Calculated properties

DFT-r2SCAN run on Ag1 F6 Ga1 K2 (Fm-3m) finished: electric field gradient Vzz at K = 0.00 ×10²¹ V/m², electric field gradient Vzz at Ag = 0.00 ×10²¹ V/m², electric field gradient Vzz at Ga = 0.00 ×10²¹ V/m², electric field gradient Vzz at F = 9.66 ×10²¹ V/m², asymmetry parameter of the electric field gradient at F = 0.00
DFT-r2SCAN run on Sc4CoNi2Zn (R-3m) finished: K0 = 99 GPa
DFT-r2SCAN run on Mg2WB6 (P6/mmm) finished: reflectance (λ = 450 nm) = 39 %, reflectance (λ = 550 nm) = 35 %, reflectance (λ = 633 nm) = 29 %, reflectance (λ = 650 nm) = 38 %
DFT-r2SCAN run on NbFe6Al5 (Immm) finished: minimum iron–aluminum bond distance d_min = 2.51 Å, minimum niobium–iron bond distance d_min = 2.61 Å